At the r2SCAN meta-GGA level, $\mathrm{Sb_{Se}}$ (site 2 of 3) in TiMo$_3$S$_5$Se$_3$ [Cm, monoclinic] (1-in-6 replacement) shows a density of states within about 0.4 eV of the Fermi level of 0.485 states/eV per atom.
At the HSE06 hybrid DFT level, $\mathrm{As_{Si}}$ (site 3 of 3) in 5H-CaAlSi (1-in-20 replacement) shows a density of states within about 0.4 eV of the Fermi level of 0.243 states/eV per atom.
At the HSE06 hybrid DFT level, $\mathrm{Hf_{Ag}}$ (site 1 of 2) in 4H hexagonal Ag (1-in-36 replacement) shows a density of states within about 0.4 eV of the Fermi level of 0.263 states/eV per atom.
According to r²SCAN+SOC, Ti$_{16}$Al$_{15}$Ge [I4/mmm, tetragonal] has a density of states within about 0.4 eV of the Fermi level of 0.771 states/eV per atom.
According to mBEEF, TaRuRh$_2$ [P4/mmm, tetragonal] has a density of states within about 0.4 eV of the Fermi level of 0.701 states/eV per atom.
At the r²SCAN+rVV10 level, $\mathrm{Zn_{Co}}$ in CoNiCu$_2$ [P$\bar{6}$m2, hexagonal] (25% Zn doping) shows a density of states within about 0.4 eV of the Fermi level of 0.729 states/eV per atom, a spin polarisation near the Fermi level of -47.66 %, a net spin moment of the cell of 6.846 μB and a largest spin moment on one atom of 1.928 μB.
At the vdW-DF2 level, Ag$_5$Bi$_2$O$_6$ [P$\bar{3}$1m, trigonal] shows a density of states within about 0.4 eV of the Fermi level of 0.285 states/eV per atom.
According to HISS, Cu$_3$AsS$_4$ [I$\bar{4}$2m, tetragonal] has a density of states within about 0.4 eV of the Fermi level of 0.003 states/eV per atom.
According to r2SCAN meta-GGA, Mg11YCu [C2/m] (remark: doubtful) has a density of states within about 0.4 eV of the Fermi level of 0.458 states/eV per atom.
At the r2SCAN meta-GGA level, Cu substituting for Co in Co3NiAs3S5 [R3] (1 in 6) shows a density of states within about 0.4 eV of the Fermi level of 0.448 states/eV per atom.
At the MS-B86bl level, $\mathrm{Sn_{In}}^{×}$ in Rh$_6$In$_3$B$_2$Sn$_2$ [P$\bar{6}$2m, hexagonal] (periodic cell with 26 atoms) shows a density of states within about 0.4 eV of the Fermi level of 0.320 states/eV per atom.
At the optB86b-vdW level, $\mathrm{Ta_{Hf}}$ in HfTiNi$_2$Ge$_4$ [P4mm, tetragonal] (1-in-4 replacement) shows a density of states within about 0.4 eV of the Fermi level of 0.670 states/eV per atom.